{"compound": "amorphous InGaZnO4 (a-InGaZnO4)", "system": "Ga atom (with a share of the trapped electrons; neighbours O at 1.94, 2.00, 2.01 and 2.25 Å; nearest metal Ga at 3.10 Å; 1.8 Å from the defect) at an O vacancy (charge 0; the missing O was bonded to 1 In, 1 Ga and 1 Zn; nearest metals Ga at 1.8 Å, In at 2.1 Å, Zn at 2.4 Å, Ga at 2.8 Å and Ga at 3.2 Å)", "method": "LAK ΔSCF on r2SCAN geometries", "remark": "not checked against measurements; a learned potential made the glass; it may ionize in a larger cell", "core-level Ga 2p binding-energy shift (relative to its element's mean in the defect-free film) [eV]": -0.45}